1. FePd5 (P-62m): r²SCAN net magnetic moment 0.8 μB/atom
2. Ti3PdZn4 (Pmmn): r²SCAN formation energy -0.3 eV/atom